{"compound": "Tl2MnCl2Br4", "space_group": "I4/mmm, no. 139", "method": "r2SCAN+rVV10", "effective mass of electrons [m_0]": 0.61}
{"compound": "PdCuZnAl", "space_group": "P4mm", "method": "DFT (r2SCAN)", "unit cell dimension a [Å]": 3.037, "unit-cell edge length c [Å]": 5.812, "density [g/cc]": 8.128, "average nearest-neighbour interatomic distance [Å]": 2.562, "closest atom–atom distance [Å]": 2.547}
{"compound": "TaNi2Al5(100) surface", "space_group": "I4/mmm, no. 139", "system": "9.8 Å slab", "method": "PET-OMat-S (machine-learned potential)", "specific surface energy [J/m^2]": 1.7}
{"compound": "Ti5TaIr2", "space_group": "P-4m2, no. 115", "system": "neutral missing Ti atom (v_Ti) (site 2 of 2), calculated in a cell of 32 atoms", "method": "hybrid DFT (HSE06)", "DOS within ~0.4 eV of EF [states/eV per atom]": 0.793}
{"compound": "HfZr3O8", "space_group": "Pm, no. 6", "method": "hybrid DFT (HSE06)", "remark": "doubtful: it includes the strain energy of another functional's geometry", "enthalpy of mixing ΔH_mix from the Pnma end members HfO2 and ZrO2 [meV atom⁻¹]": 0.413}
{"compound": "Ga3AlAs4", "space_group": "P21, no. 4", "system": "neutral antisite Ga on the As sublattice (Ga_As) (site 4 of 4), calculated in a cell of 64 atoms", "expt.": "Ga0.75Al0.25As (alloy, F-43m): band gap = 1.81 eV (film, 300 K, direct, reflectivity)", "method": "hybrid DFT (HSE06)", "calculated largest eigenvalue gap in the neighborhood of the Fermi level [eV]": 0.325, "calculated occupied-unoccupied gap [eV]": 0.325}
{"compound": "Ti2TaNbC4", "space_group": "I4/mmm, no. 139", "system": "neutral missing C atom (v_C) (next to 1 Nb, 1 Ta and 4 Ti), calculated in a cell of 32 atoms", "method": "r2SCAN+SOC", "DOS within ~0.4 eV of EF [states/eV per atom]": 0.302}
{"compound": "Mg2Cd2STe3", "space_group": "C2, no. 5", "system": "Bi-on-Te substitution (Bi_Te) (site 2 of 2), substituted fraction x = 1/12", "method": "DD-r2SCANH", "calculated largest eigenvalue gap in the neighborhood of the Fermi level [eV]": 1.265, "calculated occupied-unoccupied gap [eV]": 1.265, "net magnetic moment of the simulation cell (spin only) [μ_B]": 1, "maximum atom-resolved spin moment [μ_B]": 0.352}
{"compound": "AuCNS", "space_group": "C2/c, no. 15", "method": "DFT (r2SCAN)", "remark": "doubtful", "formation energy per atom [eV per atom]": 0.2}
{"compound": "Mg5Pd4Ni(110) surface", "space_group": "P4/mmm, no. 123", "system": "8.5 Å slab", "method": "MACE-MPA-0 (machine-learned potential)", "specific surface energy [J/m^2]": 1.1}
{"compound": "Hf4Ti3C2N5", "space_group": "R3m, no. 160", "system": "P-on-N substitution (P_N) (site 2 of 5), 20% P doping", "method": "r2SCAN+SOC", "DOS within ~0.4 eV of EF [states/eV per atom]": 0.320}
{"compound": "CoPdGe4", "space_group": "R-3m", "system": "Ir substituting for Co, 1 in 4", "method": "DFT (LDA)", "DOS within ~0.4 eV of EF [states/eV per atom]": 0.392}
{"compound": "Na2SrO2", "space_group": "P-3m1, no. 164", "system": "neutral missing Sr atom (v_Sr), calculated in a cell of 45 atoms", "method": "optB88-vdW", "net magnetic moment of the simulation cell (spin only) [μ_B]": 1.999, "maximum atom-resolved spin moment [μ_B]": 0.177}
{"compound": "Mg4Rh5Ge(110) surface", "space_group": "P4/mmm, no. 123", "system": "8.6 Å slab", "method": "DFT (r2SCAN)", "vacuum work function [eV]": 4.4}
{"compound": "BaCuSn", "space_group": "C2/m, no. 12", "method": "DFT (PBEsol)", "volume [Å³ per atom]": 28}
{"compound": "HfPt4S2Se8", "system": "Sb-on-Se substitution (Sb_Se) (site 6 of 8) in a sheet, substituted fraction x = 1/16", "method": "hybrid DFT (HSE06)", "remark": "doubtful: the cells may differ in a second way, such as a distortion that only some of them made, so their differences needn't come from the stated change", "calculated largest eigenvalue gap in the neighborhood of the Fermi level [eV]": 1.435}
{"compound": "NiPtBi2(11-20) surface", "space_group": "P-3m1, no. 164", "system": "10.7 Å slab", "method": "optB86b-vdW", "vacuum work function [eV]": 4.4}
{"compound": "CsCl-type CoAl", "system": "Hf-on-Al substitution (Hf_Al), 6.25% Hf doping", "method": "DFT (PBEsol)", "DOS within ~0.4 eV of EF [states/eV per atom]": 0.548}
{"compound": "YBO2Se", "space_group": "Cmc21", "method": "SevenNet-0 (machine-learned potential)", "incompressibility [GPa]": 50}
{"compound": "Hf2MnRh(110) surface", "space_group": "Fm-3m, no. 225", "system": "4.5 Å slab", "method": "EV93", "DOS within ~0.2 eV of EF [states/eV per atom]": 1.152, "degree of spin polarisation around EF [%]": -46.15, "maximum atom-resolved spin moment [μ_B]": 2.311}
{"compound": "Pt4Al5In", "space_group": "Cm", "method": "DFT (r2SCAN)", "calculated electronic band gap [eV]": 0.0}
{"compound": "TiNb", "system": "(110) film, about 14 Å thick, with Zn for the outermost Nb", "method": "DFT (LDA)", "DOS within ~0.2 eV of EF [states/eV per atom]": 1.527}
{"compound": "Li2PbGeS2Se2", "space_group": "P2, no. 3", "method": "AM05", "remark": "doubtful: it includes the strain energy of another functional's geometry", "formation energy per atom [eV per atom]": -0.7}
{"compound": "CoCu5Al(11-20) surface", "space_group": "R3m, no. 160", "system": "5.1 Å slab", "method": "DFT (r2SCAN)", "specific surface energy [J/m^2]": 1.7}
{"compound": "BaPt2Al2", "space_group": "P4/nmm, no. 129", "method": "hybrid DFT (HSE06)", "calculated electronic band gap [eV]": 0.0}
{"compound": "TaVB4(11-20) surface", "space_group": "P6/mmm, no. 191", "system": "4.6 Å slab", "method": "HSE12s", "remark": "doubtful: it includes the strain energy of another functional's geometry", "specific surface energy [J/m^2]": 3.2}
{"compound": "Co3NiAl4", "space_group": "P4/mmm, no. 123", "system": "neutral missing Ni atom (v_Ni), 32-atom cell, chemical potentials of the pure elements", "method": "DFT (PBEsol)", "ΔEf [eV]": 1.2}
{"compound": "InGa3P3As(11-20) surface", "space_group": "R3m, no. 160", "system": "4.0 Å slab", "method": "hybrid DFT (HSE06)", "specific surface energy [J/m^2]": 0.5}
{"compound": "WSSe", "space_group": "Pnma, no. 62", "system": "two-dimensional (2D) nanosheet, number of layers: 3", "method": "HISS", "remark": "doubtful", "effective mass of electrons [m_0]": 0.54}
{"compound": "ZrCrGe(10-10) surface", "space_group": "P-62m, no. 189", "system": "5.8 Å slab", "method": "hybrid DFT (HSE06)", "remark": "doubtful", "vacuum work function [eV]": 3.6}
{"compound": "Cs2Li4AsSb", "space_group": "Pmm2, no. 25", "system": "neutral missing Cs atom (v_Cs) (16-fold site), 32-atom cell, chemical potentials of the pure elements", "method": "r2SCAN+D3(BJ)", "remark": "doubtful: it includes the strain energy of another functional's geometry", "ΔEf [eV]": 2.0}
{"compound": "TaAl2", "space_group": "Pnma", "system": "neutral Al vacancy (site 1 of 2), 24-atom cell, Ta-rich", "method": "DFT (LDA)", "remark": "doubtful: it includes the strain energy of another functional's geometry", "ΔEf [eV]": 2.0}